Calculations on the Mg–Mg complex (Mg_Ga–Mg_Ga) in GaP (gallium monophosphide) (q = -1, S = 1/2, approximately C_2v symmetry) with HSE06 (remark: probably depends on the cell's size) yield a net unpaired spin on all gallium atoms combined of 0.03 electrons, a net unpaired spin on all magnesium atoms combined of 0.06 electrons and a net unpaired spin on all phosphorus atoms combined of 0.91 electrons.
With HSE06, we obtain for the Sn–vacancy complex (Sn_Ga–v_Ga) in GaN (gallium mononitride) (charge state 0, S = 1, approximately Cs symmetry) a net unpaired spin on all gallium atoms combined of -0.02 electrons, a net unpaired spin on all nitrogen atoms combined of 2.02 electrons and a net unpaired spin on all tin atoms combined of 0.00 electrons.
With r2SCAN on HSE06 geometries, we obtain for an Os dopant on a Ga site in monoclinic gallium sesquioxide (net charge +2, electron spin 3/2, host Ga site with 6 bonds to O averaging 2.00 Å, symmetry close to Cs) a net unpaired spin on all gallium atoms combined of 0.08 electrons, a net unpaired spin on all oxygen atoms combined of 0.93 electrons and a net unpaired spin on all osmium atoms combined of 1.99 electrons.